Within PBEsol + Boltzmann transport with a constant mean free path, SrNi5P3 (Cmcm) (crystal structure from r2SCAN, cell edges a, c, b in order of increasing length) (remark: not checked against measurements) is found to have a transverse orbital magnetoresistance Δρ/ρ (averaged over three axes, with field times mean free path at 100 T nm) of 2.5 %, a transverse orbital magnetoresistance Δρ/ρ (averaged over three axes, with field times mean free path at 1000 T nm) of 61 %, a longitudinal orbital magnetoresistance Δρ/ρ (averaged over three axes, with field times mean free path at 100 T nm) of 1.2 % and a longitudinal orbital magnetoresistance Δρ/ρ (averaged over three axes, with field times mean free path at 1000 T nm) of 17 %.
Ni3Sn2 (Pnma) (geometry optimized at the r²SCAN level, axis convention b < a < c) was studied in HSE06 + Boltzmann transport with a constant mean free path (remark: not checked against measurements), where its transverse orbital magnetoresistance Δρ/ρ (averaged over three axes, with field times mean free path at 100 T nm) equals 4.6 %, its transverse orbital magnetoresistance Δρ/ρ (averaged over three axes, with field times mean free path at 1000 T nm) equals 90 %, its longitudinal orbital magnetoresistance Δρ/ρ (averaged over three axes, with field times mean free path at 100 T nm) equals 2.6 % and its longitudinal orbital magnetoresistance Δρ/ρ (averaged over three axes, with field times mean free path at 1000 T nm) equals 37 %.
NaPd3H2 (Cmmm) (r2SCAN structure, axes c < a < b) was studied in r2SCAN + Boltzmann transport with a constant mean free path (remark: not checked against measurements), where its transverse orbital magnetoresistance Δρ/ρ (averaged over three axes, with field times mean free path at 100 T nm) equals 0.65 %, its transverse orbital magnetoresistance Δρ/ρ (averaged over three axes, with field times mean free path at 1000 T nm) equals 24 %, its longitudinal orbital magnetoresistance Δρ/ρ (averaged over three axes, with field times mean free path at 100 T nm) equals 0.35 % and its longitudinal orbital magnetoresistance Δρ/ρ (averaged over three axes, with field times mean free path at 1000 T nm) equals 9.8 %.
Sc5Rh2In4 (Pbam) (r2SCAN-relaxed structure, c < a < b) was studied in LAK + Boltzmann transport with a constant mean free path (remark: not checked against measurements), where its transverse orbital magnetoresistance Δρ/ρ (averaged over three axes, with field times mean free path at 100 T nm) equals 2.6 %, its transverse orbital magnetoresistance Δρ/ρ (averaged over three axes, with field times mean free path at 1000 T nm) equals 48 %, its longitudinal orbital magnetoresistance Δρ/ρ (averaged over three axes, with field times mean free path at 100 T nm) equals 1.2 % and its longitudinal orbital magnetoresistance Δρ/ρ (averaged over three axes, with field times mean free path at 1000 T nm) equals 17 %.
Within r2SCAN + Boltzmann transport with a constant mean free path, Nb3Sb (Pm-3n) (DFT-r2SCAN optimised crystal structure) (remark: not checked against measurements) is found to have a transverse orbital magnetoresistance Δρ/ρ (averaged over three axes, with field times mean free path at 100 T nm) of 5.5 %, a transverse orbital magnetoresistance Δρ/ρ (averaged over three axes, with field times mean free path at 1000 T nm) of 100 %, a longitudinal orbital magnetoresistance Δρ/ρ (averaged over three axes, with field times mean free path at 100 T nm) of 1.7 % and a longitudinal orbital magnetoresistance Δρ/ρ (averaged over three axes, with field times mean free path at 1000 T nm) of 18 %.
Hf2Pd2In (P4/mbm) (r2SCAN structure) was studied in LAK + Boltzmann transport with a constant mean free path (remark: not checked against measurements), where its transverse orbital magnetoresistance Δρ/ρ (averaged over three axes, with field times mean free path at 100 T nm) equals 1.7 %, its transverse orbital magnetoresistance Δρ/ρ (averaged over three axes, with field times mean free path at 1000 T nm) equals 43 %, its longitudinal orbital magnetoresistance Δρ/ρ (averaged over three axes, with field times mean free path at 100 T nm) equals 1.6 % and its longitudinal orbital magnetoresistance Δρ/ρ (averaged over three axes, with field times mean free path at 1000 T nm) equals 29 %.
Ba7Al4Ge9 (Fmm2) (r2SCAN structure, axes c < a < b) was studied in LAK + Boltzmann transport with a constant mean free path (remark: not checked against measurements), where its transverse orbital magnetoresistance Δρ/ρ (averaged over three axes, with field times mean free path at 100 T nm) equals 3.8 %, its transverse orbital magnetoresistance Δρ/ρ (averaged over three axes, with field times mean free path at 1000 T nm) equals 100 %, its longitudinal orbital magnetoresistance Δρ/ρ (averaged over three axes, with field times mean free path at 100 T nm) equals 1.4 % and its longitudinal orbital magnetoresistance Δρ/ρ (averaged over three axes, with field times mean free path at 1000 T nm) equals 22 %.
Within PBEsol + Boltzmann transport with a constant mean free path, Na2AuSn3 (P6_3/mmc) (DFT-r2SCAN optimised crystal structure) (remark: not checked against measurements) is found to have a transverse orbital magnetoresistance Δρ/ρ (averaged over three axes, with field times mean free path at 100 T nm) of 6.4 %, a transverse orbital magnetoresistance Δρ/ρ (averaged over three axes, with field times mean free path at 1000 T nm) of 140 %, a longitudinal orbital magnetoresistance Δρ/ρ (averaged over three axes, with field times mean free path at 100 T nm) of 3.2 % and a longitudinal orbital magnetoresistance Δρ/ρ (averaged over three axes, with field times mean free path at 1000 T nm) of 40 %.
Hf3Si2 (P4/mbm) (DFT-r2SCAN optimised crystal structure) was studied in r2SCAN + Boltzmann transport with a constant mean free path (remark: not checked against measurements), where its transverse orbital magnetoresistance Δρ/ρ (averaged over three axes, with field times mean free path at 100 T nm) equals 0.98 %, its transverse orbital magnetoresistance Δρ/ρ (averaged over three axes, with field times mean free path at 1000 T nm) equals 33 %, its longitudinal orbital magnetoresistance Δρ/ρ (averaged over three axes, with field times mean free path at 100 T nm) equals 0.51 % and its longitudinal orbital magnetoresistance Δρ/ρ (averaged over three axes, with field times mean free path at 1000 T nm) equals 9.5 %.
IrIn2 (Fddd) (r2SCAN-optimized geometry with lattice parameters a < b < c) was studied in HSE06 + Boltzmann transport with a constant mean free path (remark: not checked against measurements), where its transverse orbital magnetoresistance Δρ/ρ (averaged over three axes, with field times mean free path at 100 T nm) equals 3.6 %, its transverse orbital magnetoresistance Δρ/ρ (averaged over three axes, with field times mean free path at 1000 T nm) equals 81 %, its longitudinal orbital magnetoresistance Δρ/ρ (averaged over three axes, with field times mean free path at 100 T nm) equals 1.8 % and its longitudinal orbital magnetoresistance Δρ/ρ (averaged over three axes, with field times mean free path at 1000 T nm) equals 32 %.
mitrofanovite Pt3Te4 (R-3m) (r2SCAN structure) was studied in r2SCAN with spin–orbit coupling + Boltzmann transport with a constant mean free path (remark: not checked against measurements; without dispersion, so weakly bound layers or chains may lie too far apart), where its transverse orbital magnetoresistance Δρ/ρ (averaged over three axes, with field times mean free path at 100 T nm) equals 1.3 %, its transverse orbital magnetoresistance Δρ/ρ (averaged over three axes, with field times mean free path at 1000 T nm) equals 46 %, its longitudinal orbital magnetoresistance Δρ/ρ (averaged over three axes, with field times mean free path at 100 T nm) equals 1.4 % and its longitudinal orbital magnetoresistance Δρ/ρ (averaged over three axes, with field times mean free path at 1000 T nm) equals 58 %.
Within r2SCAN with spin–orbit coupling + Boltzmann transport with a constant mean free path, Hf5Pd9P7 (Amm2) (crystal structure from r2SCAN, cell edges a, c, b in order of increasing length) (remark: not checked against measurements) is found to have a transverse orbital magnetoresistance Δρ/ρ (averaged over three axes, with field times mean free path at 100 T nm) of 3.1 %, a transverse orbital magnetoresistance Δρ/ρ (averaged over three axes, with field times mean free path at 1000 T nm) of 69 %, a longitudinal orbital magnetoresistance Δρ/ρ (averaged over three axes, with field times mean free path at 100 T nm) of 1.2 % and a longitudinal orbital magnetoresistance Δρ/ρ (averaged over three axes, with field times mean free path at 1000 T nm) of 24 %.
La3Ge3Cl2 (C2/m) (r2SCAN structure, axes b < c < a) was studied in HSE06 + Boltzmann transport with a constant mean free path (remark: not checked against measurements; without dispersion, so weakly bound layers or chains may lie too far apart), where its transverse orbital magnetoresistance Δρ/ρ (averaged over three axes, with field times mean free path at 100 T nm) equals 2.6 %, its transverse orbital magnetoresistance Δρ/ρ (averaged over three axes, with field times mean free path at 1000 T nm) equals 50 %, its longitudinal orbital magnetoresistance Δρ/ρ (averaged over three axes, with field times mean free path at 100 T nm) equals 1.4 % and its longitudinal orbital magnetoresistance Δρ/ρ (averaged over three axes, with field times mean free path at 1000 T nm) equals 19 %.
YNiIn (P-62m) (DFT-r2SCAN optimised crystal structure) was studied in PBEsol + Boltzmann transport with a constant mean free path (remark: not checked against measurements), where its transverse orbital magnetoresistance Δρ/ρ (averaged over three axes, with field times mean free path at 100 T nm) equals 2.4 %, its transverse orbital magnetoresistance Δρ/ρ (averaged over three axes, with field times mean free path at 1000 T nm) equals 54 %, its longitudinal orbital magnetoresistance Δρ/ρ (averaged over three axes, with field times mean free path at 100 T nm) equals 1.2 % and its longitudinal orbital magnetoresistance Δρ/ρ (averaged over three axes, with field times mean free path at 1000 T nm) equals 20 %.
HfNi4P2 (P4_2/mnm) (DFT-r2SCAN optimised crystal structure) was studied in PBEsol + Boltzmann transport with a constant mean free path (remark: not checked against measurements), where its transverse orbital magnetoresistance Δρ/ρ (averaged over three axes, with field times mean free path at 100 T nm) equals 1.8 %, its transverse orbital magnetoresistance Δρ/ρ (averaged over three axes, with field times mean free path at 1000 T nm) equals 43 %, its longitudinal orbital magnetoresistance Δρ/ρ (averaged over three axes, with field times mean free path at 100 T nm) equals 0.63 % and its longitudinal orbital magnetoresistance Δρ/ρ (averaged over three axes, with field times mean free path at 1000 T nm) equals 13 %.
permingeatite (Cu3SbSe4) (DFT-r2SCAN optimised crystal structure) was studied in PBEsol + Boltzmann transport with a constant mean free path (remark: not checked against measurements), where its transverse orbital magnetoresistance Δρ/ρ (averaged over three axes, with field times mean free path at 100 T nm) equals 2.2 %, its transverse orbital magnetoresistance Δρ/ρ (averaged over three axes, with field times mean free path at 1000 T nm) equals 63 %, its longitudinal orbital magnetoresistance Δρ/ρ (averaged over three axes, with field times mean free path at 100 T nm) equals 2.1 % and its longitudinal orbital magnetoresistance Δρ/ρ (averaged over three axes, with field times mean free path at 1000 T nm) equals 36 %.